DFT results

Experiment gives ZnSe (F-43m) an electron affinity of 4.09 eV (300 K). We ran DFT (LDA) on the (10-10) wurtzite ZnSe surface (10.5 Å thin film) and found that its electron affinity (EA) is 4.16 eV.
We ran DFT-PBE on the (010) Ga3AlN4 surface in Cm (4.8 Å thin film) and found that its electron affinity (EA) is 4.16 eV.
We ran DFT (LDA) on a 2D sheet of Janus SnSSe (1L) (remark: doubtful) and found that its electron affinity (EA) is 5.40 eV.
When a (11-20) film of Al4C2Si (about 7 Å thick (on the ordered crystal's own axes)) is calculated with DFT-r2SCAN, the electron affinity (EA) is 3.73 eV.
When the (001) tetragonal BaO2 surface (10.1 Å thin film) is calculated with optB86b-vdW, the electron affinity (EA) is 2.10 eV.
When a 2D sheet of Cr4O4BrCl3 is calculated with DFT-PBEsol (remark: doubtful), the electron affinity (EA) is 4.72 eV.
When a sheet of In2O2ClBr in Pmm2 (1 layer) is calculated with DFT (LDA) (remark: doubtful), the electron affinity (EA) is 4.92 eV.
When a (10-10) film of CdTe (about 12 Å thick) is calculated with PBEsol+D3(BJ), the electron affinity (EA) is 4.23 eV.
When the (100) monoclinic AlNbO4 surface (11.6 Å thin film) is calculated with DFT-PBE, the electron affinity (EA) is 4.53 eV.
When the (11-20) trigonal Y2O2S surface (3.8 Å thin film) is calculated with vdW-DF-cx, the electron affinity (EA) is 2.03 eV.
When the (110) LaSO surface in Cmce (10.7 Å thin film) is calculated with DFT-PBEsol, the electron affinity (EA) is 1.78 eV.
We ran DFT-r2SCAN on a 2D sheet of SnGeTe2 (remark: doubtful) and found that its electron affinity (EA) is 3.11 eV.
When a 2D sheet of WMo2Se6 in Cm (1L) is calculated with DFT (LDA), the electron affinity (EA) is 4.00 eV.
When the (001) BaS2 surface in Cmcm (6.0 Å thin film) is calculated with RPBE, the electron affinity (EA) is 2.46 eV.
We ran DFT-PBEsol on the (100) HfTiO4 surface in Pmn21 (3.9 Å thin film) and found that its electron affinity (EA) is 3.34 eV.
When the (10-10) surface plane of cinnabar (HgS) (8.3 Å thin film) is calculated with DFT (LDA), the electron affinity (EA) is 4.82 eV.